Computed values

r2SCAN molecular dynamics run on Si0.5Ge0.5(100)-(2×1), with one H on each dimer atom, then modified (added O: 0.8 per nm²), recoil ejection of SiHO from the surface, kick along the outward normal to the group SiHO as a whole with ligands that it shared with its neighbours, which has 1 Si-Si, 1 Si-Ge and 1 O-Si bonds to the surface and whose Si lies 1.38 Å below the highest atom, 1.22 nm² cell at 0 K, one trajectory after a recoil of 10.59 eV finished: kinetic energy of the SiHO along the normal (at 8.12 fs) = 8.82 eV, kinetic energy of the SiHO along the normal (at 17.01 fs) = 6.13 eV, kinetic energy of the SiHO along the normal (at 27.51 fs) = 4.10 eV, kinetic energy of the SiHO along the normal (at 41.01 fs) = 3.21 eV, kinetic energy of the SiHO along the normal (at 54.51 fs) = 2.55 eV, kinetic energy of the SiHO along the normal (at 71.01 fs) = 1.88 eV